## free-standing SnO2 in the rutile structure (P42/mnm, (001) slab, thickness = 3 cation layers), nothing adsorbed on either face
r²SCAN+rVV10 results
remark: not checked against measurements
effective coordination number in cation layer 1 (counted from the surface, mean of both faces): 3.9
effective coordination number in cation layer 2 (counted from the surface, mean of both faces): 5.5

## C1 Si1 (F-43m), slip by 1/2[1-10] on the (111) plane, on the shuffle plane, electron density ne = 10×10²⁰ /cm³ (free carriers)
PBEsol on r²SCAN geometries results
remark: not checked against measurements
unstable stacking fault energy (relaxed only along the normal): 3688 mJ/m²

## CH3NHCH2CH2N(CH3)CH3* → CH3N(CH3)CH2CH2NCH3* + H* on Ni/Si-terminated NiSi(111)
RPBE//rev-vdW-DF2 results
remark: not checked against measurements
reaction energy (each species adsorbed separately): -0.74 eV

## non-crystalline In–Ga–Zn oxide with [In]:[Ga]:[Zn] = 2:1:2, Zn atom (bonded to 3 O; to 4 O without the defect; 1.49 Å from the defect) at an O vacancy (charge 0; the missing O was bonded to 1 In, 1 Ga and 2 Zn; nearest metals Zn at 1.5 Å, Ga at 1.7 Å, In at 1.9 Å, Zn at 2.6 Å and Zn at 3.6 Å)
HSE06 on r²SCAN geometries results
remark: such values missed their lab check; a learned potential made the glass; the sign means little, as η is near 1
quadrupole coupling C_Q of ⁶⁷Zn: 8.5 MHz

## an isolated pair of neutral Te and I atoms, lowest electronic state found, relative to the separate atoms
scalar-relativistic ωB97M-V results
remark: not checked against measurements
interaction energy (0.35 Å apart): 9914.4 eV
interaction energy (0.4 Å apart): 6962.6 eV
interaction energy (0.45 Å apart): 5019.0 eV
interaction energy (0.5 Å apart): 3711.1 eV
interaction energy (0.6 Å apart): 2084.9 eV
interaction energy (0.7 Å apart): 1242.4 eV

## Li–Hg pair (neutral atoms, isolated), lowest-energy electronic solution found, head-on encounter, energy as ECM
scalar-relativistic Hartree-Fock results
remark: not checked against measurements
distance of closest approach (at 1000 eV): 0.3617 Å
distance of closest approach (at 3000 eV): 0.2254 Å

## H2Se(ads) on β-Si3N4(0001), surface termination 6.0 NH2/nm² + 6.0 NH/nm², molecular adsorption, coverage 0.67 nm⁻²
r²SCAN+rVV10 results
remark: at best metastable, as a reacted form is lower in r2SCAN+rVV10
shortest nonbonded distance from adsorbate H to surface N: 2.27 Å
largest change in Se-H bond length on adsorption: 0.011 Å

## alpha-Al2O3 (R-3c), F on O's site next to N on O's site, in its lowest form at each charge
HSE06 results
remark: the supercell may bias an open shell's anisotropy; not checked against measurements
change in formation energy at a hydrostatic volume change of -1.5% (charge +1, Fermi level at the valence band top): 97 meV
change in formation energy at a hydrostatic volume change of +1.5% (charge +1, Fermi level at the valence band top): -97 meV
change in formation energy at -2% biaxial strain in the (001) plane (charge +1, Fermi level at the valence band top): 249 meV
change in formation energy at +2% biaxial strain in the (001) plane (charge +1, Fermi level at the valence band top): -60 meV
change in formation energy at -1% strain under uniaxial stress along [100] in the most favourable orientation (charge +1, Fermi level at the valence band top): 20 meV
change in formation energy at +1% strain under uniaxial stress along [100] in the most favourable orientation (charge +1, Fermi level at the valence band top): -56 meV